Q: What does r2SCAN+rVV10 give for a freestanding Hf0.5Zr0.5O2 membrane with (111) faces and 5 cation layers, derived from the polar oIII polymorph (Pca2_1) (polar axis c, Hf and Zr in alternate planes, 1×2 cell, with 3 × (F⁻ added on the positive face and O replaced by F on the negative face) per 91 Å² cell) (remark: not checked against measurements)?
A: The average bond length in cation layer 1 from the positive polar surface is 2.117 angstrom, the average bond length in cation layer 2 from the positive polar surface is 2.159 angstrom, the average bond length in cation layer 3 from the positive polar surface is 2.141 angstrom, the average bond length in cation layer 4 from the positive polar surface is 2.138 angstrom and the average bond length in cation layer 5 from the positive polar surface is 2.113 angstrom.

Q: What does r2SCAN+rVV10 give for a freestanding ZrO2 membrane with (011) faces and 8 cation layers, derived from the polar oIII polymorph (Pca2_1) (polar axis c, with 2 H2O taken up on each face and 1 × (H⁺ taken off on the positive face and H⁺ added on the negative face) per 38 Å² cell) (remark: not checked against measurements)?
A: The average bond length in cation layer 1 from the positive polar surface is 2.088 angstrom, the average bond length in cation layer 2 from the positive polar surface is 2.152 angstrom, the average bond length in cation layer 3 from the positive polar surface is 2.148 angstrom, the average bond length in cation layer 4 from the positive polar surface is 2.148 angstrom, the average bond length in cation layer 5 from the positive polar surface is 2.147 angstrom and the average bond length in cation layer 6 from the positive polar surface is 2.150 angstrom.

Q: What does r2SCAN+rVV10 give for a c-HfO2 (111) slab in vacuum (Fm-3m, 5 cation layers) (with 2 H2O taken up on each face per 44 Å² cell) (remark: not checked against measurements; the film left that phase as it relaxed, and what it became depends on the search)?
A: The average bond distance in metal layer 1 counting inward from the surface (mean of top and bottom) is 2.113 angstrom, the average bond distance in metal layer 2 counting inward from the surface (mean of top and bottom) is 2.118 angstrom and the average bond distance in metal layer 3 counting inward from the surface (mean of top and bottom) is 2.120 angstrom.